{"formula": "TiAs", "sg": "No. 194", "case": "initial space group P63/mmc", "xc": "PBE", "lattice constant a [Å]": 3.651, "lattice constant c [Å]": 12.10, "density [g/cm³]": 5.841, "mean distance to the nearest neighbour [Å]": 2.568, "shortest distance from Ti to another atom [Å]": 2.541, "expt.": "a = 3.64, c = 12.05 Å (B_i)"}